Task: estimate the r²SCAN+rVV10 result for Bi3SbS6 (Pc).
Answer: magnetic moment 0.00 μB/atom